Calculations on YMn2GeSi (103) (space group I4mm) with r2SCAN yield a surface energy of 1.14 J/m2.